## hydroxylated rutile SnO2(110), with 4.7 terminal OH and 4.7 bridging OH per nm², Sn atom (in C2H8NOSn; bonded to O and N, and to 3 O of the surface) of the adsorbed product of the step (O)2Sn(NMe2)2* + H2O → (O)2Sn(NMe2)(OH)* + HNMe2 (earlier: Sn(NMe2)4 binds at O-H and loses NMe2 as HNMe2, then the grafted group loses NMe2 as HNMe2 to another O-H), coverage 0.78 per nm²
r2SCAN ΔSCF on r2SCAN+rVV10 geometries results
remark: its lab check passed, but had no case like this; one NMe2 had taken a further hydrogen beforehand, which the equation doesn't show; the product may have lower forms
Sn 3d5/2 binding energy shift relative to the substrate peak: 0.42 eV
initial-state Sn 3d5/2 chemical shift referenced to the substrate signal: 0.21 eV
final-state term of ΔEB(Sn 3d5/2) relative to the substrate peak: 0.21 eV